DFT results

Q: What does PBEsol give for the band of the Si-O stretch of OH bonded to Si (the 2nd highest in wavenumber of 3 such; 2 modes per cell) at the reacting site before the step O-H* + O-SiMe2(NMe2)* → (O)2SiMe2* + HNMe2 (earlier: SiMe2(NMe2)2 binds at O-H and loses NMe2 as HNMe2) on amorphous SiO2 with 4.1 OH per nm² (1.5 nm² cell) (remark: not checked against measurements; one small patch, and a learned potential made the glass; rough, from few k-points)?
A: The infrared intensity (per cell, summed over both in-plane directions) is 330 km/mol.